DFT results

compound, space group, case, functional, remark, result
m-HfO2, -, "Ir incorporated on the Hf sublattice (Ir_Hf), charge -2, spin 1/2, about C1 symmetry, nucleus: O with 3 Hf at 2.04 to 2.13 Å, 3.03 Å from the atom with the most spin", HSE06, this charge is never the stable one, "¹⁷O isotropic hyperfine coupling constant -5.10 MHz; axial component of the ¹⁷O hyperfine tensor, (A∥ − A_iso)/2 -1.28 MHz; Voronoi atomic spin population ρ 0.009 electrons; integrated s spin density inside the atomic PAW sphere 0.001 electrons; net p-electron spin within the atom's projector augmented-wave sphere 0.005 electrons"
cubic Sc2O3, Ia-3, "N incorporated on the O sublattice (N_O), net spin moment: 0 μB for charge +1, 1 μB for charge 0", DD-r2SCAN, -, mass-weighted atomic displacement between the relaxed +1 and 0 charge states 4.28 amu^½ Å; peak atomic displacement for the +1/0 charge-state pair 0.72 Å
gas-phase dissociation SbCl2(OiPr) → SbCl2 + OiPr, -, -, PBE0-D3(BJ)//ωB97X-D3(BJ), not checked against measurements, bond dissociation energy at 0 K 3.04 eV
amorphous In-Ga-Zn oxide (In:Ga:Zn = 1:2:1), -, "In atom (bonded to 5 O; to 6 O without the defect; 3.36 Å from the defect) at an O vacancy (charge 0; the missing O was bonded to 1 In and 2 Ga; nearest metals Ga at 1.4 Å, Ga at 1.5 Å, In at 3.3 Å, In at 3.4 Å and Ga at 3.5 Å)", r²SCAN, "such values missed their lab check, which had only other elements; a learned potential made the glass; includes a lasting rearrangement of the glass", C_Q (e²qQ/h) of ¹¹⁵In -300 MHz; electric-field-gradient (EFG) asymmetry η 0.54
the reaction AlH(N(CH3)2)* → AlH* + N(CH3)2* on Al-terminated Ni2Al3(10-11), -, -, optB88-vdW//rev-vdW-DF2, this method puts whole depositions too far uphill, energy of reaction with all species adsorbed separately -0.21 eV
surface reaction CH3CH2OH_ads → CH3CH2O_ads + H_ads on Mo(110) with 8.9 × 10¹⁴ cm⁻² of preadsorbed Cl, -, supercell area of 1.12 nm², harmonic transition-state theory on optB88-vdW//rev-vdW-DF2, "the same calculation in rev-vdW-DF2 missed its lab check on clean surfaces' barriers; the layer rearranges into a higher form than its reference, and a lower one may exist", "lg(k_rev/s⁻¹) at 300 °C, site-normalised, unit coverages 2.5"
tetragonal P42/nmc ZrO2 with V substituting 6.25% of the cation sites and N substituting 3.12% of the anion sites, -, "σ = 0, single SQS configuration, Zr30V2O62N2", r2SCAN+rVV10, not checked against measurements, smallest pseudocubic lattice constant 5.074 Å; length of the middle pseudocubic axis 5.077 Å; longest pseudocubic lattice parameter 5.215 Å
alpha-Al2O3, R-3c, "Zn–C complex (Zn_Al–C_O), global-minimum configuration found for each charge state", DD-r2SCAN, the supercell may bias an open shell's anisotropy; not checked against measurements, "rate of change of the formation energy with equibiaxial tensile strain in (001), charge +2, Fermi level at the top of the valence band -167 meV/%; lowest slope of formation energy vs. tensile strain among defect orientations, uniaxial stress along [100], charge +2, Fermi level at the valence band maximum -152 meV/%; max ∂E_form/∂ε for [100] uniaxial stress, tension positive, maximum taken over orientations, charge state q = +2, εF = VBM 30 meV/%"
cubic GaAs, -, "Rh interstitial defect (Rh_i), net spin moment: 2 μB for charge +1, 1 μB for charge 0", r²SCAN, "such barriers missed their lab check, and real ones can be far lower", "Marcus barrier for conduction-band electron capture by the +1 charge state 0.06 eV; non-radiative hole-capture barrier by Marcus theory, starting from charge state 0 0.25 eV"
cubic Ru, Fm-3m, "tensile axis [111], superimposed isotropic tension held at 2 GPa, remaining stresses relaxed, with the hydrostatically expanded crystal as the stress and strain reference", r²SCAN, -, transverse strain ε⊥ orthogonal to [1-10] and the load under an applied tensile strain of 1% -0.2 %; transverse strain ε⊥ orthogonal to [1-10] and the load under an applied tensile strain of 2.5% -0.4 %
amorphous In-Zn oxide (In:Zn = 1:5), -, "Zn atom (bonded to 4 O; 3.92 Å from the defect) at interstitial H (charge -1; as H on metal; nearest metals In at 1.8 Å, Zn at 1.8 Å, Zn at 2.8 Å, Zn at 2.9 Å and Zn at 3.0 Å)", r²SCAN, "not checked against measurements; a learned potential made the glass; usually not the lowest form at this charge; without the cell's charged background, about 0.2 eV higher per unit of positive charge; with the core hole its sign may differ", "initial-state Zn 1s core-level binding energy shift relative to the Zn average in the defect-free film 0.18 eV; ΔEB(Zn 1s, initial state) with respect to the same site in the defect-free cell -0.33 eV"
wurtzite AlN, -, "Si–Sc complex (Si_Al–Sc_Al), global-minimum configuration found for each charge state", HSE06, not checked against measurements, "lowest eigenvalue of the elastic dipole tensor in charge state -1, with the Fermi level at the VBM (positive for lattice expansion) 5.7 eV; intermediate principal value of the force dipole tensor (elastic dipole, positive for dilation of the crystal) in the -1 charge state, EF at the valence band top 12.9 eV; maximum eigenvalue of the elastic dipole tensor Pij for q = -1 and EF = E_VBM (positive = expansive) 16.5 eV"
wurtzite Al0.67Sc0.33N(0001) thin-film capacitor with its top and bottom Mo(110) electrodes shorted together, -, "8 cation planes thick, ordered alloy with zigzag chains of the rarer cation, bcc Mo strained to fit the film, abrupt single-domain model, with 1/3 H added for each outermost cation at its top interface, polarized toward the top interface", LDA on r2SCAN+rVV10 geometries, not checked against measurements; includes any change in the interface's reconstruction, "energy change from the stoichiometric interface, relative to H2 at 0 K, uncorrected -0.82 eV per H added"
wurtzite GaN, P6_3mc, "Mn–B complex (Mn_Ga–B_Ga), charge 0, C1 symmetry, local vibrational mode: the 9th highest of 9, in a phonon gap", r²SCAN, "its lab check passed, but had no case like this", harmonic vibrational wavenumber 416 cm^-1; harmonic vibrational frequency with the defect's ¹¹B replaced by ¹⁰B 418 cm^-1
cubic Mo3Al, Pm-3n, "Sn incorporated on the Al sublattice (Sn_Al), element-rich limits at μi = μi(pure element) or where a vacancy formation energy reaches zero, other compounds neglected", r²SCAN, not checked against measurements, "solution energy of Sn under Mo-rich conditions, relative to bulk Sn 0.14 eV; solution energy of Sn under Al-rich conditions, relative to bulk Sn 1.17 eV"
amorphous Ga-Zn oxide (Ga:Zn = 1:1), -, O atom (of those within 4 Å) whose 1s level changes most at an O vacancy (charge +2), r2SCAN with half a core hole, such values missed their lab check; a learned potential made the glass; most sites include a lasting rearrangement of the glass, "ΔE_onset(O K-edge), defect minus pristine at the same atom, mean of 5 sites bonded to 3 Ga 0.08 eV; shift in the O K-edge absorption threshold from that of the same atom with no defect, average of the 5 sites with bonds to 3 gallium and 1 zinc atoms 0.22 eV; shift in the O K-edge absorption threshold from that of the same atom with no defect, average of the 7 sites with bonds to 1 gallium and 2 zinc atoms -0.50 eV; 36-site average of the O K-edge NEXAFS centroid shift with respect to the same atom in the defect-free cell -0.05 eV; O K-edge absorption centroid shift relative to the same atom without the defect, minimum over 36 sites -0.59 eV; shift in the centre of gravity of the O K-edge absorption with respect to the same atom in the absence of the defect, maximum across 36 sites 0.62 eV"
second transition state in the aqueous oxidation of the Si-Si bond of SiH2(NH2)-SiH3 (a cluster model of silicon-rich nitride) by H2O2, -, "3 further explicit waters, etchant at 1 mol/L, multistep oxidation; at this point: Si-O forms and Si-O breaks", B3LYP-D4/C-PCM, -, "length of the Si–Si bond to the leaving group 2.338 Å; abs(ν_imag) 58 cm^-1; bond-forming Si–O distance 2.990 Å; ∠(forming bond, bond to LG) 47 °"
the aqueous equilibrium [Hf(OH)4(H2O)2] + C4H6O5 ⇌ [Hf(C4H3O5)(OH)(H2O)3] + 2 H2O, -, "ligand, in any protonation state: L-malate", PBE0-D3(BJ)/SMD//B3LYP-D4 with no outer waters, "not checked against measurements, and ωB97M-V/SMD's mean absolute error on binding constants is 9.3 log units", log K at 25 °C 9.0
In-Ga-O in the amorphous phase (In:Ga at. ratio 1:5), -, "Ga atom (bonded to 5 O at 1.84 to 2.27 Å), melt-quench model no. 5, without defects", HSE06 on r2SCAN geometries, "such values missed their lab check; a learned potential made the glass; the sign means little, as η is near 1", ⁷¹Ga QCC (C_Q) 18.1 MHz
the aqueous reaction HCl + Sn(OH)3(OSnF2(OH)) → SnF2Cl(OH) + Sn(OH)4, -, "undissociated molecules at 1 mol/L in pure water, no explicit solvent", r2SCAN-D4/SMD//B3LYP-D4, checked against only a few measurements, Gibbs free energy of reaction at 25 °C -58.5 kJ/mol
3C-SiC, F-43m, "Si self-interstitial (Si_i), net spin moment: 0 μB for charge +4, 1 μB for charge +3", r²SCAN, "depends on the cell's size; from an extrapolated curve; such barriers missed their lab check, and real ones can be far lower", "electron capture barrier Eb (classical, CCD, initial charge state q = +4) 0.84 eV"
diamond cubic Si, Fd-3m, "Ni–N complex (Ni_i–N_Si), total magnetic moment 0 μB for q = +1 and 1 μB for q = 0, metastable configuration at q = 0", DD-r2SCAN, "from an extrapolated curve; such barriers missed their lab check, and real ones can be far lower", "ΔEb for hole capture, q = 0 (classical, from potential energy curves along the configuration coordinate) 0.01 eV"
"Rh(acac) + O → Rh + CH3C(O)2CHC(CH3)O, all species adsorbed, on Rh(100)", -, acac: acetylacetonate, RPBE//rev-vdW-DF2, this method puts whole depositions too far uphill, energy of reaction with all species adsorbed separately 0.57 eV
the third intermediate in the aqueous cleavage of the In-O bond of In(OH)2(H2O)-OSi(OH)3 (a cluster model of a silicate of In) by H2O2 (keeping its O-O bond), -, "3 further explicit waters, etchant at 1 mol/L, a path on which the metal first binds the new group; at this point: with the bond whole and a new group other than water on the metal", B3LYP-D4/C-PCM, -, r(In–O_leaving) 2.362 Å